LAU-type SiO2 at 225 K and 2 bar, Kr alone by VASP (rev-vdW-DF2) => barrier to diffusion through the crystal 6.56 RT, common logarithm of the Henry constant in mmol per gram per bar 2.19